Simulation summary

Crystal & Space group & Functional & Result \\
\hline
BaTiTe3 & C2221 & r2SCAN+rVV10 & energy of formation -1.29 eV per atom \\
Sc4Ir5Ga & P4/mmm & r2SCAN meta-GGA & unscreened plasma energy of free electrons 2.61 eV; least unscreened plasma energy over polarisations 0.99 eV; lowest plasmon 13.31 eV; plasmonic quality −ε1/ε2 at 633 nm 0.18; sunlight absorbed by an opaque piece 41 %; daylight through a 10 nm film 31 % \\
Sc$_3$Ni$_7$Si$_4$ & No. 12 & r2SCAN meta-GGA & plasma frequency 2.63 eV; rms Fermi velocity 2.48 ×10⁵ m/s; resistivity times mean free path 19.0 ×10⁻¹⁶ Ω m²; lowest plasma frequency 2.12 eV; highest plasma frequency 3.01 eV; resistivity times mean free path along best axis 13.5 ×10⁻¹⁶ Ω m² \\
Ti3Bi2 & R-3m & r2SCAN meta-GGA & volume 21.6 Å³ per atom \\
ordered CoPtGe$_{0.5}$Si$_{0.5}$ & No. 99 & r2SCAN meta-GGA & electrons per atom (filled shells, Ge 4p) 3.0; band centre from the Fermi level (filled shells, Ge 4p) -4.80 eV; electrons per atom (filled shells, Si 3p) 2.9; band centre from the Fermi level (filled shells, Si 3p) -5.12 eV \\
CuAsO$_4$ & No. 15 & r2SCAN meta-GGA & energy above hull 57 meV/atom; cohesive energy 3.98 eV/atom; density 4.15 g/cm³ \\
TiPd12Al3 & P4/mmm & r2SCAN meta-GGA & colour CIELAB (L*) 84; colour CIELAB (a*) -2; colour CIELAB (b*) 4; colour CIELAB (C*) 5 \\
Hf$_4$CoAg & No. 123 & r2SCAN meta-GGA & states at the Fermi level 0.54 per eV per atom \\